Simulation summary

When an isolated 0.67 nm thick (111) slab of iridium in #225 (3 atomic layers, with 7.8 H atoms/nm² adsorbed in an ordered layer on the top face) is calculated with PBEsol on rescaled r2SCAN geometries (remark: not checked against measurements), the adsorption energy per H atom (against ½ H2, negative if bound, without zero-point energy) is -0.62 eV.